Formula  Symmetry  System  Theory  Remark  Surface energy [J m-2]
Sn2TeS (20-1)  P21/m  -  r2SCAN  -  0.18
Mg4CdSe5 (11-21)  P3m1  -  r2SCAN  may be polar  0.53
dysprosium tantalate (DyTaO4)  C2/c  (010) face  r2SCAN  -  0.83
Fe4Co3  R-3m  (10-14) surface  r2SCAN  -  2.77
Sc5MoN6  C2/m  (131) surface  r2SCAN  -  1.44
ZrGeO4  I41/a  (114) surface  r2SCAN  -  1.32
AgZn2AlTe4 (001)  I-42m  -  r2SCAN  -  0.36
Cd2Sn2As3P (100)  C2  -  r2SCAN  -  0.62
Au2GeO3  Cmc21  (110) surface  r2SCAN  -  0.50
Na2SiOS2  Cmc21  (100) surface  r2SCAN+rVV10  -  0.26
HgSb2 (100)  I4122  -  r2SCAN+rVV10  -  0.44
SmCuIn2 (021)  Cmcm  -  r2SCAN  -  0.90
Na6CdI8 (311)  Fm-3m  -  r2SCAN  -  0.21
HgIn6Te4 (001)  P-1  -  r2SCAN+rVV10  -  0.37
ThCr2Si2-type SmNi2As2 (103)  -  no spin  r2SCAN  -  0.71
CoPt3Bi8  P2/m  (110) surface, no spin  r2SCAN+rVV10  -  0.85
Fe3Co (111)  P4/mmm  -  r2SCAN  -  2.65
Ba4ZnO  Cmcm  (310) surface  r2SCAN  -  0.31
La5Si3O13 (11-20)  P63/m  -  r2SCAN  -  0.75
kesterite Ag2ZnGeS4  I-4  (112) surface  r2SCAN+rVV10  -  0.69
ScInTe3  Cmc21  (010) surface  r2SCAN  -  0.03
α-carbon tetrafluoride (31-2)  -  -  r2SCAN+rVV10  -  0.10
Nb5Si4 (210)  P41212  -  r2SCAN  -  1.99
Hg2GeSe4 (100)  I-4  -  r2SCAN+rVV10  -  0.56
Zr3GaC (130)  Cmcm  -  r2SCAN  -  1.86
BiTiNbO6 (1-10)  P1  -  r2SCAN  -  0.81
Sc3Ni4Ge4 (121)  Immm  no spin  r2SCAN+rVV10  -  1.70
LiAg3O4 (100)  P-43n  -  r2SCAN  -  0.89
Li4Ca3Ge2N6 (100)  C2/m  -  r2SCAN  -  1.10
Nd3GdAl4O12 (12-1)  Pm  -  r2SCAN  -  1.58
Ti3W13 (0001)  R-3m  -  r2SCAN  -  3.55
W3Mo  Fm-3m  (111) surface  r2SCAN  -  3.63